First-principles data

crystal; system; functional; remark; electron affinity [eV]
W2S3Se; 2D slab, biaxial in-plane strain ε = -1%; HSE06; doubtful; 3.7